monoclinic Ga2O3, Sn replacing Ga complexed with Ca replacing Ga, charge +1, spin 1/2, on the Ga site with 6 O at a mean 2.00 Å and the Ga site with 6 O at a mean 2.00 Å, about C1 symmetry, nucleus: Ca with 6 O at 2.12 to 2.32 Å, part of the defect, 2.3 Å from the atom with the most spin
functional: PBEsol on HSE06 geometries
C_Q(⁴³Ca): -3.47 MHz
Voronoi atomic spin population ρ: -0.002 electrons

wurtzite AlN (P63mc), Ca on Al's site next to Ca on Al's site, charge 0, spin 1, about C1 symmetry, nucleus: Ca with 5 N at 2.16 to 2.70 Å, part of the defect, 2.27 Å from the atom with the most spin
functional: HSE
C_Q(⁴³Ca): 3.56 MHz
η_EFG: 0.83
Voronoi atomic spin population ρ: 0.052 electrons
spin-up minus spin-down s occupation in the atom's PAW sphere: 0.002 electrons
p-orbital spin population in the atom's PAW sphere: 0.016 electrons
N_d↑ − N_d↓ in the atom's PAW sphere: 0.034 electrons